Calculated properties

According to DFT-PBE, gamma-TiCu (P4/nmm) (at 1.5 GPa) has a mean density of states in a window of roughly ±0.2 eV centred on EF of 0.591 states/eV per atom and a mean Fermi velocity ⟨vF⟩ of 3.845 10⁵ m/s.